Q: What does PBEsol give for RuO2 (space group Pa-3) (at 6 GPa)?
A: The density of states within about 0.4 eV of the Fermi level is 0.512 states/eV per atom.

Q: What does PBEsol give for CGeSi2 (space group #8) (under biaxial strain of +2% in the (001) plane)?
A: The density of states within about 0.4 eV of the Fermi level is 0.111 states/eV per atom and the mean in-plane stress, positive in tension is 4.402 GPa.

Q: What does PBE+D2 give for ordered Mo5Ge1.5Si1.5 (space group #42)?
A: The density of states within about 0.4 eV of the Fermi level is 0.693 states/eV per atom.

Q: What does SCAN give for the nickel boride Ni3B (space group #62) (-2.4% uniaxial strain parallel to [010])?
A: The density of states within about 0.4 eV of the Fermi level is 0.850 states/eV per atom.

Q: What does rev-vdW-DF2 give for C5Hf2Si4 (space group #166)?
A: The density of states within about 0.4 eV of the Fermi level is 0.194 states/eV per atom.

Q: What does r²SCAN give for Al3InN2As2 (space group P3m1) (P3m1 order with 22% unlike pairs)?
A: The density of states within about 0.4 eV of the Fermi level is 0.072 states/eV per atom.

Q: What does PBEsol give for the tin silicide SnSi5 (space group #187) (at the lattice parameters of GeSi5)?
A: The density of states within about 0.4 eV of the Fermi level is 0.127 states/eV per atom.

Task: estimate the r²SCAN result for the Au-Cu-Sn compound Au2CuSn3 (space group #167).
Answer: density of states within about 0.4 eV of the Fermi level 0.327 states/eV per atom